Task: estimate the r2SCAN on r2SCAN+rVV10 geometries result for a freestanding Hf$_{0.5}$Zr$_{0.5}$O$_{2}$ membrane with (111) faces and 5 cation layers, derived from the centrosymmetric Pbcn polymorph (clean film at a biaxial strain of +1.5%, Hf planes alternating with Zr planes, indexed to a 4.9 × 5.7 × 5.2 Å bulk cell) (remark: not checked against measurements).
Answer: surface energy per unit area (mean of both faces, relative to the equally strained crystal) 1.4 J/m², formation energy from unstrained monoclinic (P21/c) bulk 551.8 meV per cation, E$_{rel}$ of the parent bulk at equal strain (ref. unstrained bulk m-phase, P21/c) 117.5 meV per cation and absolute vacuum-level difference between the two surfaces 0.12 eV

Q: What does one-shot HSE06 on r2SCAN+rVV10 orbitals and geometries give for a slab model of the monoclinic ZrO$_{2}$ (010) surface (P21/c, free-standing, 6 cation layers) (replacement of 3 O by 2 N at an areal density of 1 per 27 Å² on each face) (remark: not checked against measurements)?
A: The surface energy per unit area (mean of both faces, relative to the crystal and free NH3 and H2O at 0 K) is 4.6 J/m², the E − E$_{ref}$ (ref.: bulk monoclinic P21/c with isolated NH$_{3}$ and H$_{2}$O at 0 K) is 1287.8 meV per cation, the formation energy from the clean slab per 2 N substituted for 3 O (NH$_{3}$ consumed, H$_{2}$O released, negative if exothermic) is 5.560 eV and the ionisation potential shift relative to the clean slab (measured from the bulk valence band maximum, averaged over the two faces) is 0.00 eV.